Calculated properties

## polar orthorhombic HfO2 in Pca2_1, #29, complex of a carbon dopant on an oxygen site and a silicon dopant on a hafnium site, charge -1, spin 1/2, on the O site with 4 Hf at a mean 2.18 Å, about C1 symmetry, nucleus: Hf with 6 O at 2.05 to 2.29 Å and 1 C at 2.42 Å, 2.42 Å from the atom with the most spin
PBEsol on HSE06 geometries results
remark: this charge is never the stable one; the electron may be partly the host's own
∫(ρ↑ − ρ↓) dV over the atom's Voronoi cell: 0.011 electrons

## 4H-SiC, complex of a fluorine dopant on a carbon site and a vanadium dopant on a silicon site, 4H polytype, charge -1, spin 3/2, on the hexagonal site of Si and the quasi-cubic site of C, about Cs symmetry, nucleus: C with 3 Si at 1.84 to 1.85 Å and 1 V at 2.13 Å, 2.13 Å from the atom with the most spin, mean of 2 alike
r2SCAN on HSE06 geometries results
∫(ρ↑ − ρ↓) dV over the atom's Voronoi cell: 0.010 electrons